[rev-vdW-DF2] surface reaction MoOF4(ads) + B(ads) → MoOF3(ads) + BF(ads) on Mo(110) bearing 23.2 preadsorbed B per nm², slab cell with a surface area of 1.12 nm² (remark: the barrier may be too high, as the path starts above the reactants' lowest state; the barrier may be too low, as DFT didn't follow the whole path; DFT didn't follow the whole path): Mo-F bond length in the transition state (breaking bond) = 1.92 Å, d(F–B) at the transition state for the incipient bond = 2.25 Å, ν‡ (magnitude of the imaginary frequency, fixed slab) = 41 cm^-1, transition-state net Bader charge of the adsorbate = 0.02 e, zero-point vibrational energy correction to the forward reaction barrier = -0.03 eV